1. ZnMgO2 [#166], neutral oxygen vacancy, 28-atom cell, from the pure elements: PBEsol+D3(BJ) defect formation energy 5.7 eV
2. AuBiO3(010) surface [#40], 6.6 Å film: GGA-PBEsol electron affinity 4.3 eV
3. MgSiN2(11-20) surface [#156], 9.3 Å film: HSE06@PBE electron affinity 2.5 eV
4. tetragonal WSi2(110) surface [#139], 11.4 Å film: PET-OMAD-S (machine-learned potential) surface energy 2.2 J/m2
5. SnSSe [#11], two-dimensional structure, 2 layers: revPBE+D3(BJ) electron affinity 5.1 eV
6. NbTaAsP [#44]: GGA-PBEsol (remark: without LO-TO splitting) top optical phonon 383 cm-1
7. PbZn6La2Si3 [#187]: r²SCAN density of states within about 0.4 eV of the Fermi level 0.438 states/eV per atom
8. LaTe3 [Cmcm], sheet, 1 layer: DFT-LDA (remark: doubtful) density of states within about 0.2 eV of the Fermi level 0.240 states/eV per atom
9. SnGe3Si2N8 [#6], neutral silicon vacancy (site 1 of 2), 28-atom cell, from the pure elements: AM05 (remark: doubtful: it includes the strain energy of another functional's geometry) defect formation energy 11.4 eV
10. Hg3ZnTe4 [#215]: SCAN (remark: doubtful: it includes the strain energy of another functional's geometry) energy of mixing from HgTe and ZnTe in the F-43m structure 9.475 meV/atom
11. Pt5Rh3 [I4/mmm], neutral O interstitial, 32-atom cell: GGA-PBEsol density of states within about 0.4 eV of the Fermi level 1.460 states/eV per atom
12. ferroelectric NbLiO3 [#161]: GLLB-SC computed band gap 6.1 eV; vs measured: optical gap 3.8 eV (single crystal, onset of fundamental absorption, approximate)
13. Sn3TiS8 [#166], neutral titanium interstitial, 24-atom cell: GGA-PBE computed gap between filled and empty levels 0.000 eV
14. In2SeS [#160], two-dimensional structure, 4 layers: HSE06@PBE computed band gap 1.4 eV
15. PtTiSi2(100) surface [#31], 5.3 Å film: GGA-PBE density of states within about 0.2 eV of the Fermi level 0.903 states/eV per atom
16. wurtzite ZnS(11-20) surface, 5.8 Å film: GGA-PBE electron affinity 3.5 eV; vs measured: ZnS (zincblende, F-43m): electron affinity 3.9 eV
17. Cd2HgS2Se [#156], indium substitutional on cadmium (next to 3 S and 1 Se), 25% In: HSE06+D3(BJ) (remark: doubtful) net spin moment of the cell 0.000 μB, largest spin moment on one atom 0.000 μB
18. ReNbSi [#157], neutral silicon vacancy (9-fold site), 27-atom cell, from the pure elements: PET-OMat-S (machine-learned potential) defect formation energy 2.5 eV
19. PbSeO3 [P21/m]: rev-vdW-DF2 mean spacing of the layers 4.177 Å
20. B2NP [R3m], (11-20) surface, 7.2 Å film: GGA-PBEsol electron affinity 4.9 eV
21. CdI2-type HfS2, two-dimensional structure, 2 layers: r²SCAN+rVV10 electron affinity 5.2 eV
22. W2S2SeTe [P3m1]: r²SCAN+D3(BJ) lattice constant a 3.287 Å, lattice constant c 13.02 Å
23. MnNbP [#62]: GGA-PBE volume 13 Å³/atom
24. Ga2SeS, neutral selenium-on-sulfur antisite defect in a sheet, 48-atom cell: GGA-PBE height between the outermost atoms 3.429 Å, mean outward shift of the defect site's first shell of neighbours -0.004 Å, largest shift of a host atom 0.068 Å